Calculated properties

initially bare Rh(100), after adsorbing 10.5 I per nm², reaction I(g) → I(surface), 1.15 nm² cell by RPBE//r²SCAN+rVV10 (remark: r2SCAN+rVV10 missed its lab check; a rebuilt layer, which a real surface needn't reach; r2SCAN+rVV10's magnetism here may be an artefact) => mean reaction energy (from zero up to this coverage) -1.94 eV
initially bare 4H-SiC(11-20), after adsorbing 14.9 Cl per nm², reaction Cl(g) → Cl(surface), 1.07 nm² cell by HSE06//r²SCAN+rVV10 (remark: r2SCAN+rVV10 missed its lab check on metals; a rebuilt layer, which a real surface needn't reach) => mean reaction energy (from zero up to this coverage) -2.99 eV
I adsorbed on clean Ge(100)-p(2×2) with tilted dimers, 1.6 atoms/nm², reaction 1/2 I2(g) → I(surface), 1.28 nm² surface cell by RPBE//r²SCAN+rVV10 (remark: r2SCAN+rVV10 missed its lab check on metals) => mean reaction energy (from zero up to this coverage) -1.19 eV
Si(110):H (one H per top Si atom) after 0.8 nm⁻² of the H is displaced by I, reaction H(surface) + HI(g) → I(surface) + H2(g), 1.25 nm² surface cell by HSE06//r²SCAN+rVV10 (remark: r2SCAN+rVV10 missed its lab check on metals) => mean reaction energy (from zero up to this coverage) -0.63 eV